Simulation summary

## CoMnMo$_8$Ni$_4$Pt$_2$ [I4/mmm, no. 139]
PBEsol results
B$_0$: 275 GPa